crystal  space group  system  experiment  theory  remark  ionisation energy [eV]
GaS  -  neutral S monovacancy (VS) in a sheet, 36 atoms/cell  -  vdW-DF2  -  5.92
orthorhombic BiBaO2Cl (100) surface  Cmcm  11.6 Å thin film  -  DFT-LDA  -  6.24
orthorhombic Ta2O5 (010) surface  Pmmn  13.1 Å thin film  -  DFT-LDA  -  5.81
cubic HgTe (110) surface  F-43m  14.1 Å thin film  HgTe (F-43m): ionisation energy 5.5 eV (photoelectric threshold)  GGA-PBE  -  4.92
tetragonal GaTlSe2 (100) surface  I4/mcm  3.9 Å thin film  -  HSE06@PBE  -  5.93
SrH2  -  (001) slab, approximately 14 Å thick, with F on the outermost H sites  -  GGA-PBE  -  4.13
trirutile-type TiLi2F6 (001) surface  -  17.8 Å thin film  -  GGA-PBEsol  -  8.33
SnSi2CGe2  Cm  (010) surface, 3.7 Å film  -  r²SCAN  -  5.02
monoclinic WSTe  Cm  2D form, 2 ML  -  r2SCAN+D3(BJ)-ATM  doubtful  5.37
orthorhombic Zn3SO2 (110) surface  Cmc2_1  5.1 Å thin film  -  GGA-PBEsol  -  6.32
wurtzite InP (10-10) surface  P6_3mc  14.2 Å thin film  InP (F-43m): ionisation energy 5.75 eV  GGA-PBE  -  5.03
SnGeCr2Te6  -  2D form  -  SCAN  doubtful  4.66